Simulation summary

At the scalar-relativistic MP2 level, an isolated pair of neutral Rb and Tc atoms (lowest electronic state found, relative to the separate atoms) (remark: not checked against measurements) shows a potential energy of interaction with the atoms 1.6 Å apart of 14.38 eV, a potential energy of interaction with the atoms 1.8 Å apart of 6.067 eV, a potential energy of interaction with the atoms 2 Å apart of 2.818 eV and a potential energy of interaction with the atoms 2.2 Å apart of 1.507 eV.

At the scalar-relativistic r²SCAN level, an isolated pair of neutral C and Sb atoms (lowest electronic state found, relative to the separate atoms) (remark: not checked against measurements; the basis may hold a barely bound electron too tightly) shows a potential energy of interaction with the atoms 0.15 Å apart of 10050.2 eV.

According to scalar-relativistic LDA, an isolated pair of neutral Ni and Ge atoms (lowest electronic state found, relative to the separate atoms) (remark: not checked against measurements) has a potential energy of interaction with the atoms 0.6 Å apart of 767.2 eV, a potential energy of interaction with the atoms 0.7 Å apart of 447.8 eV, a potential energy of interaction with the atoms 0.8 Å apart of 264.7 eV, a potential energy of interaction with the atoms 0.9 Å apart of 157.9 eV, a potential energy of interaction with the atoms 1 Å apart of 92.54 eV and a potential energy of interaction with the atoms 1.1 Å apart of 54.05 eV.

At the scalar-relativistic LDA level, the P–Cs pair (neutral atoms, isolated) (zero of energy at infinitely separated atoms, lowest electronic state obtained) (remark: not checked against measurements) shows a potential energy of interaction with the atoms 2 Å apart of 1.356 eV, a potential energy of interaction with the atoms 2.2 Å apart of -0.169 eV, a potential energy of interaction with the atoms 2.4 Å apart of -0.697 eV and a potential energy of interaction with the atoms 2.6 Å apart of -1.279 eV.

At the scalar-relativistic Hartree-Fock level, the Na–Hg pair (neutral atoms, isolated) (zero of energy at infinitely separated atoms, lowest electronic state obtained) (remark: not checked against measurements) shows a potential energy of interaction with the atoms 2 Å apart of 3.213 eV, a potential energy of interaction with the atoms 2.2 Å apart of 1.782 eV, a potential energy of interaction with the atoms 2.4 Å apart of 1.003 eV, a potential energy of interaction with the atoms 2.6 Å apart of 0.574 eV, a potential energy of interaction with the atoms 2.8 Å apart of 0.336 eV and a potential energy of interaction with the atoms 3 Å apart of 0.205 eV.

At the scalar-relativistic ωB97M-V level, the Cl–Ta pair (neutral atoms, isolated) (zero of energy at infinitely separated atoms, lowest electronic state obtained) (remark: not checked against measurements; lacks spin-orbit coupling, which matters here) shows a potential energy of interaction with the atoms 1 Å apart of 131.2 eV, a potential energy of interaction with the atoms 1.1 Å apart of 85.09 eV, a potential energy of interaction with the atoms 1.2 Å apart of 54.49 eV, a potential energy of interaction with the atoms 1.3 Å apart of 34.18 eV, a potential energy of interaction with the atoms 1.4 Å apart of 20.76 eV and a potential energy of interaction with the atoms 1.5 Å apart of 11.74 eV.

At the scalar-relativistic MP2 level, the Co–Ni pair (neutral atoms, isolated) (zero of energy at infinitely separated atoms, lowest electronic state obtained) (remark: not checked against measurements) shows a potential energy of interaction with the atoms 0.25 Å apart of 8062.3 eV, a potential energy of interaction with the atoms 0.3 Å apart of 5212.6 eV, a potential energy of interaction with the atoms 0.35 Å apart of 3557.2 eV, a potential energy of interaction with the atoms 0.4 Å apart of 2477.4 eV, a potential energy of interaction with the atoms 0.45 Å apart of 1692.6 eV and a potential energy of interaction with the atoms 0.5 Å apart of 1177.5 eV.

According to scalar-relativistic Hartree-Fock, an isolated pair of neutral Mn and I atoms (lowest electronic state found, relative to the separate atoms) (remark: not checked against measurements) has a potential energy of interaction with the atoms 0.7 Å apart of 660.4 eV, a potential energy of interaction with the atoms 0.8 Å apart of 416.2 eV, a potential energy of interaction with the atoms 0.9 Å apart of 272.1 eV, a potential energy of interaction with the atoms 1 Å apart of 179.7 eV, a potential energy of interaction with the atoms 1.1 Å apart of 119.1 eV and a potential energy of interaction with the atoms 1.2 Å apart of 79.66 eV.

According to scalar-relativistic PBE0, the He–Al pair (neutral atoms, isolated) (zero of energy at infinitely separated atoms, lowest electronic state obtained) (remark: not checked against measurements) has a potential energy of interaction with the atoms 0.05 Å apart of 5441.0 eV, a potential energy of interaction with the atoms 0.07 Å apart of 3502.5 eV, a potential energy of interaction with the atoms 0.1 Å apart of 2114.1 eV, a potential energy of interaction with the atoms 0.125 Å apart of 1497.0 eV, a potential energy of interaction with the atoms 0.15 Å apart of 1105.5 eV and a potential energy of interaction with the atoms 0.2 Å apart of 658.6 eV.

According to scalar-relativistic PBE0, the Mn–Cu pair (neutral atoms, isolated) (zero of energy at infinitely separated atoms, lowest electronic state obtained) (remark: not checked against measurements) has a potential energy of interaction with the atoms 0.25 Å apart of 7799.2 eV, a potential energy of interaction with the atoms 0.3 Å apart of 5039.6 eV, a potential energy of interaction with the atoms 0.35 Å apart of 3439.0 eV, a potential energy of interaction with the atoms 0.4 Å apart of 2430.7 eV, a potential energy of interaction with the atoms 0.45 Å apart of 1671.7 eV and a potential energy of interaction with the atoms 0.5 Å apart of 1168.0 eV.

According to scalar-relativistic r²SCAN, an isolated pair of neutral Cu and Zr atoms (lowest electronic state found, relative to the separate atoms) (remark: not checked against measurements) has a potential energy of interaction with the atoms 0.6 Å apart of 1020.3 eV, a potential energy of interaction with the atoms 0.7 Å apart of 551.8 eV and a potential energy of interaction with the atoms 0.8 Å apart of 312.5 eV.

At the scalar-relativistic MP2 level, the Sr–I pair (neutral atoms, isolated) (zero of energy at infinitely separated atoms, lowest electronic state obtained) (remark: not checked against measurements) shows a potential energy of interaction with the atoms 0.4 Å apart of 5502.8 eV, a potential energy of interaction with the atoms 0.45 Å apart of 3923.9 eV, a potential energy of interaction with the atoms 0.5 Å apart of 2905.8 eV, a potential energy of interaction with the atoms 0.6 Å apart of 1696.2 eV, a potential energy of interaction with the atoms 0.7 Å apart of 1015.1 eV and a potential energy of interaction with the atoms 0.8 Å apart of 616.6 eV.

At the scalar-relativistic ωB97M-V level, the C–Zn pair (neutral atoms, isolated) (zero of energy at infinitely separated atoms, lowest electronic state obtained) (remark: not checked against measurements) shows a potential energy of interaction with the atoms 1.5 Å apart of 1.322 eV, a potential energy of interaction with the atoms 1.6 Å apart of 0.202 eV and a potential energy of interaction with the atoms 1.8 Å apart of -0.794 eV.

According to scalar-relativistic r²SCAN, the Co–As pair (neutral atoms, isolated) (zero of energy at infinitely separated atoms, lowest electronic state obtained) (remark: not checked against measurements) has a potential energy of interaction with the atoms 0.25 Å apart of 9243.3 eV, a potential energy of interaction with the atoms 0.3 Å apart of 6045.9 eV, a potential energy of interaction with the atoms 0.35 Å apart of 4100.7 eV, a potential energy of interaction with the atoms 0.4 Å apart of 2765.3 eV, a potential energy of interaction with the atoms 0.45 Å apart of 1927.2 eV and a potential energy of interaction with the atoms 0.5 Å apart of 1389.6 eV.

At the scalar-relativistic Hartree-Fock level, the Ni–Br pair (neutral atoms, isolated) (zero of energy at infinitely separated atoms, lowest electronic state obtained) (remark: not checked against measurements) shows a potential energy of interaction with the atoms 0.6 Å apart of 871.7 eV, a potential energy of interaction with the atoms 0.7 Å apart of 508.4 eV, a potential energy of interaction with the atoms 0.8 Å apart of 295.7 eV, a potential energy of interaction with the atoms 0.9 Å apart of 172.0 eV, a potential energy of interaction with the atoms 1 Å apart of 103.9 eV and a potential energy of interaction with the atoms 1.1 Å apart of 65.44 eV.

At the scalar-relativistic PBE0 level, the Rb–Ru pair (neutral atoms, isolated) (zero of energy at infinitely separated atoms, lowest electronic state obtained) (remark: not checked against measurements) shows a potential energy of interaction with the atoms 0.3 Å apart of 9920.8 eV, a potential energy of interaction with the atoms 0.35 Å apart of 6674.3 eV, a potential energy of interaction with the atoms 0.4 Å apart of 4733.7 eV, a potential energy of interaction with the atoms 0.45 Å apart of 3363.3 eV, a potential energy of interaction with the atoms 0.5 Å apart of 2401.0 eV and a potential energy of interaction with the atoms 0.6 Å apart of 1326.7 eV.